Calculated properties

Q: What does ωB97M-V//ωB97X-D3(BJ) give for gas-phase negative ion formation via e⁻ + AsCl2(NiPr2) → AsCl(NiPr2)⁻ + Cl (remark: not checked against measurements)?
A: The thermochemical threshold energy at 0 K is 1.84 eV.

Task: estimate the r2SCAN result for a carbon–zinc defect pair (CO–ZnAl) in corundum (aluminum(III) oxide) (lowest-energy structure taken separately for each charge) (remark: the supercell may bias an open shell's anisotropy; not checked against measurements).
Answer: lowest principal value of the elastic dipole (positive if it expands the crystal) (charge +2, Fermi level at the valence band top) 5.7 eV, middle principal value of the elastic dipole (positive if it expands the crystal) (charge +2, Fermi level at the valence band top) 20.9 eV and highest principal value of the elastic dipole (positive if it expands the crystal) (charge +2, Fermi level at the valence band top) 25.4 eV

Q: What does RPBE//r²SCAN+rVV10 give for the reaction O-H* + O-Ti(OtBu)3* → (O)2Ti(OtBu)2* + tBuOH (later ligand exchange; following O-H* + Ti(OtBu)4 → O-Ti(OtBu)3* + tBuOH; the grafted Ti is bonded to one O and one OH of the surface) on hydroxylated anatase TiO2(001), with 4.7 terminal OH per nm² (1.28 nm² cell) (remark: r2SCAN+rVV10 missed its lab check on barriers)?
A: The activation barrier is 0.25 eV and the reverse barrier (from the adsorbed products) is 0.06 eV.

Task: estimate the r2SCAN result for an O atom (bonded to 3 Ga; 3.98 Å from the defect) at an O vacancy holding two H (charge 0; as two H on metals; the missing O was bonded to 3 Ga; nearest metals Ga at 1.8 Å, Ga at 1.9 Å, Ga at 2.0 Å, Ga at 2.8 Å and Ga at 3.2 Å) in non-crystalline Ga2O3 (remark: not checked against measurements; a learned potential made the glass; with the core hole its sign may differ).
Answer: initial-state O 1s binding-energy shift (relative to its element's mean in the defect-free film) -0.24 eV and initial-state O 1s binding-energy shift (relative to the same atom without the defect) 0.04 eV

Task: estimate the RPBE//rev-vdW-DF2 result for adsorbed SiH3SiH2 on iPr-amd-precovered (1.3 nm⁻²) Co/Si-terminated CoSi(100) (1.56 nm² cell, iPr-amd: N,N'-diisopropylacetamidinate) (remark: the same calculation in rev-vdW-DF2 missed its lab check on clean surfaces; the clean surface's cell may differ in width).
Answer: change in adsorption energy from the clean surface (positive if weaker) 0.38 eV

Task: estimate the r²SCAN-D4//ωB97X-D3(BJ) result for the gas-phase oxidative addition Pt(CH2CHCH2)2 + HBr → PtH(CH2CHCH2)2Br (remark: the same calculation in ωB97M-V missed its lab check on transition metals' reaction enthalpies; the path may end in a higher isomer of the product).
Answer: reaction enthalpy at 298 K -22.1 kJ/mol

Q: What does r2SCAN give for a Ga atom (bonded to 4 O at 1.79 to 1.91 Å) (the lower in coupling of 2 such) in amorphous Ga-Zn oxide (Ga:Zn = 2:1) (defect-free, quenched sample 7) (remark: such values missed their lab check; a learned potential made the glass)?
A: The quadrupole coupling C_Q of ⁷¹Ga is -18.1 MHz and the field-gradient asymmetry η is 0.15.

Task: estimate the PBEsol result for (0001) cleavage through a layer of substitutional V on Co sites in cobalt metal (P6_3/mmc) (V coverage 4.78 atoms nm⁻² or 1 per 4 primitive 1×1 cells, no net cell charge, cleavage through a 1.98 Å interlayer gap).
Answer: traction (at a rigid opening of 0.57 Å) 36.6 GPa

Q: What does r²SCAN+rVV10 give for the reaction O-H* + Zr(NEtMe)4 → O-Zr(NEtMe)3* + HNEtMe (first ligand exchange) on amorphous Ta2O5 surface with an OH density of 4.7 nm⁻² (1.27 nm² surface cell) (remark: this method missed its lab check on barriers; no saddle was found; one patch of a glass that a learned potential made)?
A: The activation barrier (from the start of the path) is 0.00 eV.

Q: What does RPBE on rescaled r²SCAN geometries give for a freestanding [110]-oriented nanowire, 0.78 nm in diameter, of AlSc (Pm-3m) (12-atom Al6Sc6 repeat unit, axial transport at 300 K) (remark: not checked against measurements)?
A: The ballistic conductance (Fermi level shifted by -0.2 eV) is 1.40 G₀, the ballistic conductance (Fermi level shifted by -0.1 eV) is 1.62 G₀, the ballistic conductance (Fermi level shifted by +0.1 eV) is 1.63 G₀ and the ballistic conductance (Fermi level shifted by +0.2 eV) is 1.78 G₀.

Task: estimate the HSE06 on r²SCAN geometries result for an O atom (bonded to 1 In and 2 Ga; 2.71 Å from the defect) at interstitial H (charge -1; as a hydroxyl; nearest metals In at 2.6 Å, In at 2.6 Å, In at 2.6 Å, Ga at 2.8 Å and In at 2.9 Å) in amorphous ternary oxide containing indium and gallium in a mole ratio of 2 to 1 (remark: such values missed their lab check; a learned potential made the glass; it may ionize in a larger cell; metals trap two of the electrons, and in HSE06 such forms are almost never as stable as charge +1).
Answer: quadrupole coupling C_Q of ¹⁷O 4.75 MHz

Task: estimate the DD-PBE0 on HSE06 geometries result for interstitial O next to interstitial O in HfO2 (Pca21) (charge -1, spin 1/2, about C1 symmetry, nucleus: Hf with 7 O at 2.05 to 2.24 Å, 2.05 Å from the atom with the most spin) (remark: this charge is never the stable one; the electron may be partly the host's own; the isotropic part lacks core polarization).
Answer: isotropic ¹⁷⁷Hf hyperfine coupling a -11.9 MHz and axial ¹⁷⁷Hf hyperfine coupling b (A∥ = a + 2b) -0.43 MHz

Task: estimate the HSE06 ΔSCF result for an O atom (bonded to 1 Si at 1.61 Å and 1 Hf at 1.98 Å with an angle of 155°; 3.2 Å from the defect's centre; 0.9 Å into the amorphous HfO2 from the interface) at a Si dangling bond (backed by three Si) (charge 0; spin moment 1 μB; 0.7 Å into the Si from the interface) in a stack of HfO2/Si(001) stack (remark: atoms' shifts narrowly missed their lab check; one small model of the interface; the mean of any spin-split line).
Answer: core-level O 1s binding-energy shift (relative to the same atom without the defect) -0.04 eV

Q: What does r2SCAN give for a magnesium–vacancy defect pair (MgGa–VGa) in wurtzite gallium mononitride (P6_3mc) (total magnetic moment 1 μB for q = +1 and 0 μB for q = 0) (remark: the spin is unsure; from an extrapolated curve; such barriers missed their lab check, and real ones can be far lower)?
A: The classical capture barrier from the configuration-coordinate curves (hole capture at charge 0) is 0.04 eV.

Task: estimate the r2SCAN result for F interstitial in amorphous In-Ga-Zn-O (In:Ga:Zn = 1:1:4) (EF at the CBM, referenced to ½F2) (remark: a learned potential made the glass; not checked against measurements).
Answer: standard deviation over sites of the formation energy (charge -1) 0.22 eV

Q: What does transition-state theory on r²SCAN+rVV10 give for the reaction Si-O + HCl → Si-Cl + H-O of one molecule with one Si-O bond in glassy Si4O5N2 (for one representative 1.62 Å Si–O bond, attacked Si coordinated by 3 O and 1 N, leaving O by 2 Si, Si–O–Si angle 124°) (remark: not checked against measurements; a learned potential made the glass; the attacked bond doesn't fully break; no tunnelling or back reaction)?
A: The log10 of the prefactor in s⁻¹ (including the zero-point term, 900 °C) is 12.6.